DFT results

formula & space group & case & functional & remark & result \\
\hline
ordered RbCl$_{0.5}$Br$_{0.5}$ & #123 & +3% (001) biaxial strain, out-of-plane dimension fixed & PET-OMAD-S (machine-learned potential) & - & total energy per atom referenced to zero strain 7.676 meV/atom; mean in-plane stress (negative in compression) 1.213 GPa \\
Ag2Cu3NiSn2 & Pm & - & PET-OMat-S (machine-learned potential) & without LO-TO splitting & highest phonon wavenumber at q = 0 (without LO–TO splitting) 195 1/cm \\
ordered GeSe$_{0.75}$Te$_{0.25}$ & #6 & - & rev-vdW-DF2 & - & hole effective mass m$_h$* harmonically averaged over directions 0.342 m₀ \\
Ti3AlSi & Pm-3m & - & LDA & - & mean density of states in a window of roughly ±0.2 eV centred on E$_F$ 0.850 states/eV per atom \\
FeIn2 & Fmmm & - & MACE-MPA-0 (machine-learned potential) & - & atomic volume 19.3 Å3/atom \\
Zn5S4Se & Imm2 & - & SevenNet-0+D3(BJ) (machine-learned potential) & - & G$_{VRH}$ 28.57 GPa; VRH Young's modulus 75.93 GPa; Poisson's ratio (Voigt–Reuss–Hill average) 0.329; longitudinal wave velocity of the polycrystalline aggregate 5.039 km/s; transverse sound velocity v$_t$ of the polycrystalline aggregate 2.545 km/s; θ$_D$^el 312.4 K \\
CoNi2TeO6 & R3 & - & PBE & - & lattice parameter a 5.160 Å; lattice parameter c 13.99 Å; ρ$_{calc}$ 6.177 g/cc; nearest-neighbor distance averaged over all atoms 2.010 Å \\
Co$_2$PtAl & #47 & +1.6% (100) biaxial strain, out-of-plane dimension fixed & PBEsol & - & nearest-neighbor distance averaged over all atoms 2.545 Å; minimum first-shell distance around Co 2.497 Å; longest Co–X distance (X = first-shell neighbor) 2.716 Å \\